1. Ti4Nb2WSb (I4/mmm): DFT-r2SCAN compression modulus 143 GPa
2. Ti2Pt3Al2Ge2 (P3m1): DFT-r2SCAN compression modulus 155 GPa
3. NiGaGe (F-43m): DFT-r2SCAN compression modulus 121 GPa
4. LaSn (Cmcm): DFT-r2SCAN compression modulus 57 GPa
5. TiNi12Si3 (Im-3m): DFT-r2SCAN compression modulus 233 GPa
6. Li2MgHf2N4 (R-3m): DFT-r2SCAN compression modulus 165 GPa
7. Cu2MgGeSe4 (I-4): DFT-r2SCAN compression modulus 63 GPa
8. Cu2Ga4O7 (C2/m): r²SCAN+U compression modulus 176 GPa
9. Bi4Cu8O4S7 (I-4m2): r²SCAN+rVV10 compression modulus 97 GPa
10. UB6O12 (P-1): DFT-r2SCAN compression modulus 37 GPa
11. NiRh2Bi6 (Cm): DFT-r2SCAN compression modulus 41 GPa
12. ZrTa2B4Bi2 (Immm): DFT-r2SCAN compression modulus 68 GPa